Q: What does PBEsol on r2SCAN+rVV10 geometries give for tetragonal (P4mm) PbTiO3(001) sandwiched between SrO-terminated SrRuO3(001) electrodes under short-circuit conditions (17 cation planes thick, ending in TiO2, cubic perovskite SrRuO3 strained to fit the film, abrupt single-domain model, with Sn in place of all the outermost cations at its top interface) (remark: not checked against measurements; sensitive to spin; a band edge is near the Fermi level in r2SCAN+rVV10, so carriers may spill into the film; carriers spilled into the film in r2SCAN+rVV10, so barriers and fields reflect a pinned band edge, not the interface)?
A: The shift in the average of the top and bottom electron barriers on switching the polarization from down to up is 0.04 eV.

Q: What does RPBE on r2SCAN+rVV10 geometries give for a shorted capacitor of wurtzite Al0.67Sc0.33N (0001) on Pt(111) and under Ti-ended TiN(111) (8 cation planes thick, ordered alloy with zigzag chains of the rarer cation, fcc Pt and rock-salt TiN strained to fit the film, abrupt single-domain model) (remark: not checked against measurements; the top electrode is strained by up to 5.6%)?
A: The shift in the average of the top and bottom electron barriers on switching the polarization from down to up is 0.29 eV and the energy difference between the two polarisation directions (upward minus downward) is 2.86 J/m^2.

Task: estimate the LDA on r2SCAN+rVV10 geometries result for a ferroelectric Pca2_1 Hf0.5Zr0.5O2(111) film sandwiched between Ru(0001) electrodes under short-circuit conditions (6 cation planes thick, ordered alloy, hcp Ru strained to fit the film, abrupt single-domain model, polarization counted from cubic fluorite, with 1/2 F added for each outermost cation at its top interface) (remark: not checked against measurements).
Answer: shift in the average of the top and bottom electron barriers on switching the polarization from down to up 0.08 eV and energy difference between the two polarisation directions (upward minus downward) -0.44 J/m^2

Q: What does LDA on r2SCAN+rVV10 geometries give for a shorted FeCAP made of (001)-oriented Pca21 Hf0.5Zr0.5O2 and (111)-oriented, titanium-terminated TiN electrodes (8 cation planes thick, ordered alloy, rock-salt TiN strained to fit the film, abrupt single-domain model, polarization counted from cubic fluorite, with 1/2 O added for each outermost cation at its top interface) (remark: not checked against measurements)?
A: The shift in the average of the top and bottom electron barriers on switching the polarization from down to up is 0.05 eV and the energy difference between the two polarisation directions (upward minus downward) is 0.21 J/m^2.